First-principles data

At the HSE06 on r2SCAN geometries level, an O atom (bonded to 2 Ga and 1 Zn at 1.82 to 1.99 Å) in low-density non-crystalline InGaZnO4 (mass density 4.75 g/cm³) (pristine structure from quench run 3) (remark: such values missed their lab check; a learned potential made the glass) shows a C_Q (e²qQ/h) of ¹⁷O of 5.07 MHz.

According to HSE06 on r2SCAN geometries, an O atom (bonded to 4 In; to 3 In without the defect; 2.72 Å from the defect) at interstitial H (charge -1; as H on metal; nearest metals In at 1.9 Å, In at 1.9 Å, In at 2.5 Å, In at 2.8 Å and Zn at 3.3 Å) in amorphous In-Ga-Zn oxide (In:Ga:Zn = 5:1:3) (remark: such values missed their lab check; a learned potential made the glass; usually not the lowest form at this charge) has a C_Q (e²qQ/h) of ¹⁷O of 3.86 MHz.

According to HSE06 on r2SCAN geometries, an O atom (bonded to 3 In and 1 Zn at 2.12 to 2.32 Å) in amorphous multicomponent oxide with In, Ga and Zn cations in a mole ratio of 10:1:1 (pristine structure from quench run 1) (remark: such values missed their lab check; a learned potential made the glass; the sign means little, as η is near 1) has a C_Q (e²qQ/h) of ¹⁷O of 2.35 MHz.

At the DFT (r2SCAN) level, an O atom (bonded to 2 In and 1 Ga; 3.47 Å from the defect) at an O vacancy holding one H (charge -1; as H on metal; the missing O was bonded to 2 In and 1 Ga; nearest metals Ga at 1.5 Å, In at 1.7 Å, In at 2.3 Å, Ga at 3.8 Å and In at 3.9 Å) in amorphous multicomponent oxide with In, Ga and Zn cations in a mole ratio of 2:1:1 (remark: such values missed their lab check; a learned potential made the glass; metals trap two of the electrons, and in HSE06 such forms are almost never as stable as charge +1) shows a C_Q (e²qQ/h) of ¹⁷O of 5.34 MHz and a quadrupolar asymmetry parameter ηQ of 0.52.

According to HSE06 on r2SCAN geometries, an O atom (bonded to 2 Ga and 2 Zn at 1.88 to 2.03 Å) in amorphous multicomponent oxide with In, Ga and Zn cations in a mole ratio of 1:2:1 (pristine structure from quench run 1) (remark: such values missed their lab check; a learned potential made the glass; the sign means little, as η is near 1) has a C_Q (e²qQ/h) of ¹⁷O of -2.10 MHz.

At the DFT (r2SCAN) level, an O atom (bonded to 2 In and 1 Ga at 1.86 to 2.17 Å) in amorphous In-Ga oxide (In:Ga = 1:2) (defect-free, quenched sample 2) (remark: such values missed their lab check; a learned potential made the glass) shows a C_Q (e²qQ/h) of ¹⁷O of -3.70 MHz and a quadrupolar asymmetry parameter ηQ of 0.74.

According to HSE06 on r2SCAN geometries, an O atom (bonded to 2 In and 1 Ga; 2.93 Å from the defect) at an O vacancy holding two H (charge 0; as two H on metals; the missing O was bonded to 1 In and 2 Ga; nearest metals Ga at 1.9 Å, Ga at 2.0 Å, In at 2.2 Å, In at 3.2 Å and Ga at 3.2 Å) in amorphous oxide of In and Ga in the atomic ratio 1:1 (remark: such values missed their lab check; a learned potential made the glass; the sign means little, as η is near 1) has a C_Q (e²qQ/h) of ¹⁷O of 6.09 MHz.

According to DFT (r2SCAN), an O atom (bonded to 3 Ga at 1.86 to 1.95 Å) (the highest in coupling of 3 such) in amorphous Ga2O3 (defect-free, quenched sample 1) (remark: such values missed their lab check; a learned potential made the glass) has a C_Q (e²qQ/h) of ¹⁷O of 6.23 MHz and a quadrupolar asymmetry parameter ηQ of 0.25.

At the LAK on r2SCAN geometries level, an O atom (bonded to 3 Ga and 1 Zn; to 2 Ga and 1 Zn without the defect; 2.50 Å from the defect) at interstitial H (charge -1; as H on metal; nearest metals Ga at 1.7 Å, Ga at 2.0 Å, Ga at 2.5 Å, Zn at 2.9 Å and Ga at 3.1 Å) in amorphous oxide of Ga and Zn in the atomic ratio 5:1 (remark: such values missed their lab check; a learned potential made the glass; usually not the lowest form at this charge) shows a C_Q (e²qQ/h) of ¹⁷O of 3.46 MHz.

According to HSE06 on r2SCAN geometries, an O atom (bonded to 2 In and 1 Ga; 3.90 Å from the defect) at interstitial H (charge +1; as a hydroxyl; nearest metals Ga at 2.4 Å, In at 2.6 Å, Zn at 2.6 Å, Ga at 2.8 Å and In at 3.1 Å) in amorphous multicomponent oxide with In, Ga and Zn cations in a mole ratio of 3:2:1 (remark: such values missed their lab check; a learned potential made the glass) has a C_Q (e²qQ/h) of ¹⁷O of 5.01 MHz.

At the LAK on r2SCAN geometries level, an O atom (bonded to 2 In and 3 Zn; to 2 In and 2 Zn without the defect; 3.77 Å from the defect) at interstitial H (charge -1; as H on metal; nearest metals Zn at 1.5 Å, In at 2.0 Å, In at 3.3 Å, Zn at 3.6 Å and In at 3.7 Å) in amorphous In-Ga-Zn oxide (In:Ga:Zn = 1:1:2) (remark: such values missed their lab check; a learned potential made the glass; usually not the lowest form at this charge; includes a lasting rearrangement of the glass) shows a C_Q (e²qQ/h) of ¹⁷O of 3.22 MHz.

At the DFT (r2SCAN) level, an O atom (bonded to 1 In and 2 Ga; 2.88 Å from the defect) at an O vacancy holding two H (charge +2; as one H on metal and a hydroxyl; the missing O was bonded to 2 In and 2 Ga; nearest metals Ga at 2.0 Å, In at 2.2 Å, Ga at 2.2 Å, In at 2.7 Å and Ga at 3.4 Å) in amorphous oxide of In and Ga in the atomic ratio 3:1 (remark: such values missed their lab check; a learned potential made the glass) shows a C_Q (e²qQ/h) of ¹⁷O of 4.83 MHz and a quadrupolar asymmetry parameter ηQ of 0.40.

According to LAK on r2SCAN geometries, an O atom (bonded to 2 In and 2 Zn; to 1 In and 3 Zn without the defect; 3.61 Å from the defect) at an O vacancy holding one H (charge -1; as H on metal; the missing O was bonded to 1 In and 3 Zn; nearest metals Zn at 1.6 Å, Zn at 1.8 Å, In at 2.0 Å, Zn at 2.1 Å and Zn at 3.5 Å) in amorphous In-Ga-Zn oxide (In:Ga:Zn = 1:1:4) (remark: such values missed their lab check; a learned potential made the glass; it may ionize in a larger cell; metals trap two of the electrons, and in HSE06 such forms are almost never as stable as charge +1) has a C_Q (e²qQ/h) of ¹⁷O of -1.40 MHz.

According to LAK on r2SCAN geometries, an O atom (bonded to 3 In and 1 Ga; 3.00 Å from the defect) at an O vacancy (charge 0; the missing O was bonded to 2 In and 2 Ga; nearest metals Ga at 1.5 Å, Ga at 1.7 Å, In at 2.3 Å, In at 2.4 Å and Ga at 3.4 Å) in amorphous multicomponent oxide with In, Ga and Zn cations in a mole ratio of 4:1:1 (remark: such values missed their lab check; a learned potential made the glass; the structure isn't a minimum in HSE06) has a C_Q (e²qQ/h) of ¹⁷O of 1.99 MHz.

At the LAK on r2SCAN geometries level, an O atom (bonded to 4 Zn; 3.02 Å from the defect) at an O vacancy (charge 0; the missing O was bonded to 1 In, 1 Ga and 2 Zn; nearest metals Ga at 1.7 Å, Zn at 1.7 Å, Zn at 1.9 Å, In at 2.8 Å and Ga at 3.5 Å) in amorphous multicomponent oxide with In, Ga and Zn cations in a mole ratio of 1:3:6 (remark: such values missed their lab check; a learned potential made the glass; the sign means little, as η is near 1) shows a C_Q (e²qQ/h) of ¹⁷O of 1.09 MHz.

At the HSE06 on r2SCAN geometries level, an O atom (bonded to 2 In and 1 Ga; 3.96 Å from the defect) at an O vacancy (charge 0; the missing O was bonded to 1 In and 2 Ga; nearest metals Ga at 1.3 Å, Ga at 1.6 Å, In at 2.2 Å, In at 3.4 Å and Ga at 3.4 Å) in amorphous In-Ga-Zn oxide (In:Ga:Zn = 1:4:1) (remark: such values missed their lab check; a learned potential made the glass) shows a C_Q (e²qQ/h) of ¹⁷O of 4.86 MHz.